MnS₅F (space group P1) / r2SCAN+rVV10 (remark: doubtful: this method may have relaxed the cell to another structure than the given one) / ΔE_f: -0.65 eV per atom
La₆ZnBi₂ (space group P-62m) / r2SCAN+D3(BJ) / ΔE_f: -0.64 eV per atom
Po₂Bi₂S (space group R-3m) / r2SCAN+rVV10 (remark: doubtful: it includes the strain energy of another functional's geometry) / ΔE_f: -0.28 eV per atom
AgZnVO₄ (space group I-4) / mBEEF (remark: doubtful: it includes the strain energy of another functional's geometry) / ΔE_f: -1.83 eV per atom
Cd₅STe₂Se₂ (space group Cm) / PET-MAD-S 1.6 (machine-learned potential) / ΔE_f: -0.56 eV per atom
La₂AlSi (space group P2₁/m) / GGA-PBEsol / ΔE_f: -0.58 eV per atom
YScO₄ (space group Cm) / r2SCAN+rVV10 / ΔE_f: -3.23 eV per atom
LaYCd₆ (space group P4/mmm) / r2SCAN meta-GGA / ΔE_f: -0.33 eV per atom
VRuTe3 (space group R-3) / r2SCAN meta-GGA / ΔE_f: -0.35 eV per atom
HgZn₄Se₂S₂Te (space group Pm) / r2SCAN meta-GGA / ΔE_f: -0.68 eV per atom
Hf₃Zr₃FeSe₂ (space group P31m) / r2SCAN meta-GGA / ΔE_f: -0.63 eV per atom
Ba₂NF (space group R-3m) / PBEsol+D3(BJ) (remark: doubtful: it includes the strain energy of another functional's geometry) / ΔE_f: -1.86 eV per atom
Hf₂Te₃Se₅ (space group Pm) / GGA-PBEsol / ΔE_f: -0.68 eV per atom
MnPd₅ (space group C2/m) / OFR2 (remark: not the ground state; doubtful: it includes the strain energy of another functional's geometry) / ΔE_f: -0.16 eV per atom
PdAl (space group P2₁3) / GGA-PBEsol / ΔE_f: -0.94 eV per atom; vs experiment: PdAl (phase not stated): formation enthalpy = -39 kcal/mol (298 K)
MgNi₆As₄ (space group P-6m2) / r2SCAN-L (remark: doubtful: it includes the strain energy of another functional's geometry) / ΔE_f: -0.27 eV per atom